Calculated properties

GaMo4Se8 (space group F-43m), (111) surface by DFT (r2SCAN) (remark: may be polar) => surface energy σ 0.7 J/m2
Au2La5 (310) (space group C2/c, #15) by DFT (r2SCAN) (remark: perhaps lowered by a distortion) => surface energy σ 0.9 J/m2
SrRh2P2 (space group I4/mmm), (103) surface by DFT (PBEsol) => surface energy σ 0.9 J/m2
W5N6 (10-12) (space group P63/mcm, #193) by r²SCAN+rVV10 => surface energy σ 3.2 J/m2
chalcopyrite magnesium germanium diarsenide (110) by r²SCAN+rVV10 => surface energy σ 0.8 J/m2
In3CuSb2Te2 (114) (space group P-4m2, #115) by r²SCAN+rVV10 => surface energy σ 0.5 J/m2
Al3Ti2Hf3 (20-21) (space group P63/mcm, #193) by DFT (r2SCAN) => surface energy σ 2.2 J/m2
Al8Mn4Ca (100) (space group I4/mmm, #139) by DFT (r2SCAN) => surface energy σ 1.3 J/m2
ordered ZnTe0.25Se0.75 (11-20) (space group R3m, #160) by r²SCAN+rVV10 => surface energy σ 0.5 J/m2
Nd4Sb3 (space group I-43d), (211) surface by r²SCAN+rVV10 => surface energy σ 1.1 J/m2
RuMoNb6 (01-15) (space group R-3m, #166) by r²SCAN+rVV10 => surface energy σ 3.0 J/m2
SnCu2Se2S (13-1) (space group Cc, #9) by DFT (r2SCAN) => surface energy σ 0.3 J/m2